Computed values

Q: What does r2SCAN meta-GGA give for Sc4ZrN4 (space group I4/m)?
A: The particle elongation (Gibbs–Wulff construction) is 1, the equilibrium morphology flatness is 1.07, the relative area of the most exposed facet family in the Wulff construction is 64 %, the weighted surface energy of the Wulff shape is 1.464 J/m², the ΔEf (5 nm particle) is -1.721 eV per atom and the ECS sphericity is 0.82.

Task: estimate the r²SCAN+U result for Li3Cr2(PO4)2F2 (space group P-1).
Answer: G 54 GPa and Young's modulus 134 GPa

Q: What does r²SCAN+U give for Ca7Ce8Re8GaH48 (space group Imm2) (remark: the magnetic order is undecided)?
A: The magnetization M is 0.1 μB per atom.

Q: What does vdW-DF-cx give for Bi2Ge2Se5 (space group P-3m1)?
A: The particle elongation (Gibbs–Wulff construction) is 1, the equilibrium morphology flatness is 2.67, the relative area of the most exposed facet family in the Wulff construction is 55 %, the weighted surface energy of the Wulff shape is 0.31 J/m², the ΔEf (5 nm particle) is -0.239 eV per atom and the ECS sphericity is 0.78.